First-principles data

BaLaZn$_4$ in P6/mmm was studied in DFT (r2SCAN), where its density of electronic states at ε$_F$ equals 0.96 per eV per atom.
HfNiP in P6$_3$/mmc was studied in DFT (r2SCAN), where its reflectivity at 450 nm equals 39 %, its reflectivity at 550 nm equals 43 %, its reflectivity at 633 nm equals 42 % and its reflectivity at 650 nm equals 42 %.
VMn$_2$B$_4$ in Immm was studied in DFT (r2SCAN), where its Drude plasma energy ħΩ_p equals 3.95 eV, its v$_F$,rms equals 4.40 ×10⁵ m/s, its ρ·λ equals 14.5 ×10⁻¹⁶ Ω m², its ω$_p$,min equals 3.48 eV, its maximum plasma frequency equals 4.18 eV and its ρλ along the most favorable axis equals 12.3 ×10⁻¹⁶ Ω m².
CaMgPtIn in Cmc21 was studied in DFT (r2SCAN), where its average QTAIM atomic volume of Ca equals 14.7 Å³, its average QTAIM atomic volume of Mg equals 8.1 Å³, its average QTAIM atomic volume of Pt equals 35.4 Å³ and its average QTAIM atomic volume of In equals 31.3 Å³.
Within DFT (r2SCAN), Ti$_2$NbZn$_2$ in P$\bar{1}$ is found to have a bulk resistivity times mean free path along the axis where the product is largest of 22.8 ×10⁻¹⁶ Ω m².
Within DFT (r2SCAN), Fe$_7$Al in I4/mmm is found to have a saturation magnetisation μ_0M_s of 2.16 T and a P(E$_F$) of -27 %.
Within r2SCAN+rVV10, Na$_3$Tm$_2$BiSe$_6$ in C2/m is found to have a volume per atom of 25.1 Å³/atom.
Within r2SCAN+rVV10, C6H4B2O4 in Pbca is found to have a mean Bader charge on carbon atoms of 0.35 e, a mean Bader charge on hydrogen atoms of -0.27 e, a mean Bader charge on boron atoms of 2.24 e and a mean Bader charge on oxygen atoms of -1.37 e.
Within DFT (r2SCAN), HfTi$_5$Sn$_3$ in P6$_3$/mcm is found to have a NN Ti–Sn separation of 2.73 Å, a distance between nearest hafnium atoms of 2.85 Å and a distance between nearest titanium atoms of 2.85 Å.
SrRuPdAs$_2$ in I$\bar{4}$m2 was studied in DFT (r2SCAN), where its N_4d(E$_F$) of Sr in states/(eV·Sr atom) equals 0.46, its N_4d(E$_F$) of Ru in states/(eV·Ru atom) equals 1.35, its N_4d(E$_F$) of Pd in states/(eV·Pd atom) equals 0.49, its N_4s(E$_F$) of As in states/(eV·As atom) equals 0.031 and its N_4p(E$_F$) of As in states/(eV·As atom) equals 0.43.
Within DFT (r2SCAN), HfV4In in F-43m is found to have a N(E$_F$) including spin-orbit coupling of 0.87 per eV per atom.
C$_{14}$H$_{19}$BO$_4$ in P2$_1$ was studied in r2SCAN+rVV10, where its average QTAIM atomic volume of C equals 9.6 Å³, its average QTAIM atomic volume of H equals 6.8 Å³, its average QTAIM atomic volume of B equals 2.2 Å³ and its average QTAIM atomic volume of O equals 16.2 Å³.